r²SCAN+rVV10//rev-vdW-DF2 gives the fragmentation of surface-bound SiIN(C(CH3)(NCH(CH3)2))(CH(CH3)2) into the adsorbates N,N'-diisopropylacetamidinate and SiI on the nickel/silicon-terminated (111) face of NiSi (iPr-amd: N,N'-diisopropylacetamidinate) (remark: the same calculation in rev-vdW-DF2 missed its lab check; the surface itself rearranges; the saddle has no imaginary mode on a rigid slab; the saddle is mainly another motion than the bond's breaking) an E_a from the adsorbed reactant of 0.35 eV.
RPBE//r²SCAN+rVV10 predicts that the etch step (*O)3SiF + H(g) → (*O)2SiHF + *O• (H• breaking the Si-O back bond, from the Si side) on α-cristobalite SiO2(101) with 4.9 F per nm² (1.63 nm² cell) (remark: not checked against measurements) has a pre-reaction adsorption energy (negative = favorable) of 0.07 eV and a product energy relative to the separated reactants of 1.61 eV.
scalar-relativistic PBE0 gives an isolated neutral Cl–Cr atom pair (lowest electronic state found, head-on collision, by centre-of-mass energy) (remark: not checked against measurements) a distance of closest approach at 1 eV of 1.632 Å, a distance of closest approach at 3 eV of 1.563 Å, a distance of closest approach at 10 eV of 1.410 Å, a distance of closest approach at 30 eV of 1.189 Å, a distance of closest approach at 100 eV of 0.913 Å and a distance of closest approach at 300 eV of 0.699 Å.
r²SCAN-D4//ωB97X-D3(BJ) gives the gas-phase dissociative ionization e⁻ + GeMe3(OCH2CF3) → GeMe2(OCH2CF3)⁺ + CH3 + 2 e⁻ (remark: not checked against measurements) a thermochemical threshold at 0 K of 9.62 eV.
LAK on r²SCAN geometries predicts that an O atom (bonded to 3 Ga; 3.23 Å from the defect) at interstitial H (charge +1; as a hydroxyl; nearest metals Ga at 2.2 Å, Ga at 2.3 Å, Ga at 2.6 Å, Ga at 2.9 Å and Ga at 2.9 Å) in Ga2O3 (amorphous) (remark: such values missed their lab check; a learned potential made the glass; includes a lasting rearrangement of the glass) has a ¹⁷O quadrupole coupling constant (C_Q) of 5.86 MHz.
DFT-r2SCAN predicts that an O atom (bonded to 1 In and 2 Ga at 1.84 to 2.32 Å) in amorphous phase of InGaZnO4 (3 K/ps quench) (defect-free, quenched sample 8) (remark: such values missed their lab check; a learned potential made the glass) has a ¹⁷O quadrupole coupling constant (C_Q) of 4.02 MHz and an asymmetry parameter η of the electric field gradient tensor of 0.48.
B3LYP-D4/C-PCM gives the third transition state in the aqueous cleavage of the Si-O bond of Si(OH)2-O in the ring Si(OH)2O(Si(OH)2O) (a cluster model of strained SiO2) by water (3 further explicit waters, in pure water, associative path; at this point: Si-O breaks and H transfer) a Si-O bond distance (bond to the leaving group) of 1.973 Å and a magnitude of the imaginary frequency ν‡ of 136 cm⁻¹.
DFT-r2SCAN gives Al,F-codoped polar orthorhombic ZrO2 (Pca2₁) with Al on 12.5% of cation sites and F on 6.25% of anion sites (stress-free, one quasi-random Zr28Al4O60F4 cell) (remark: the polar phase is strongly distorted; a more distorted form of the stress-free polar phase is lower; linear only in small fields) a direction-averaged clamped-strain static permittivity of 30.4, a static k value along the long a-axis at fixed strain of 19.0, a static dielectric constant along b at fixed strain of 30.5 and an ε_c at fixed strain (static, polar axis) of 41.7.